Task: estimate the r²SCAN result for VFe3Co4 [R-3m].
Answer: energy advantage of parallel spin alignment over the best alternative arrangement 46 meV per magnetic atom

Q: What does r2SCAN+U give for AgCu5Ge5BO18 [P1]?
A: The energy advantage of parallel spin alignment over the best alternative arrangement is -19.8 meV per magnetic atom.

Q: What does r²SCAN give for Sc2Co5NiB [I4mm, #107]?
A: The energy advantage of parallel spin alignment over the best alternative arrangement is 25 meV per magnetic atom.

Task: estimate the r2SCAN+U result for Ca5V3O13 [P6_3/m, #176].
Answer: energy advantage of parallel spin alignment over the best alternative arrangement -11.9 meV per magnetic atom

Task: estimate the r²SCAN result for Ti6NbV7S26 [P-3] (remark: the magnetic order is undecided).
Answer: energy advantage of parallel spin alignment over the best alternative arrangement 0.0 meV per magnetic atom

Task: estimate the r2SCAN+U result for NaLiCa2Mn2V4(PO4)6 [P1].
Answer: energy advantage of parallel spin alignment over the best alternative arrangement -37 meV per magnetic atom

Q: What does r²SCAN give for WMnIr2 [P4/mmm, #123]?
A: The energy advantage of parallel spin alignment over the best alternative arrangement is -214 meV per magnetic atom.

Q: What does r2SCAN+rVV10 give for SnV2Br6 [C2/m, #12]?
A: The energy advantage of parallel spin alignment over the best alternative arrangement is -105 meV per magnetic atom.

Q: What does r²SCAN give for Fe2GaB2 [I4_1/amd, #141]?
A: The energy advantage of parallel spin alignment over the best alternative arrangement is 46 meV per magnetic atom.

Q: What does r²SCAN give for Na2BiCu4O8 [P2/c, #13]?
A: The energy advantage of parallel spin alignment over the best alternative arrangement is -24.1 meV per magnetic atom.

Q: What does r²SCAN give for Fe7Pd3 [C2/m, #12]?
A: The energy advantage of parallel spin alignment over the best alternative arrangement is 31 meV per magnetic atom.

Q: What does r²SCAN give for Mg3Co2 [P4_132, #213]?
A: The energy advantage of parallel spin alignment over the best alternative arrangement is 64 meV per magnetic atom.